First-principles data

| formula | symmetry | theory | ΔH_f [eV/atom] |
|---|---|---|---|
| tetragonal Cl₆Li₂Mn | P4₂/mnm, no. 136 | GGA-PBE | -1.28 |
| Ca2Y3Ni3Si7 | Amm2 | r²SCAN | -0.76 |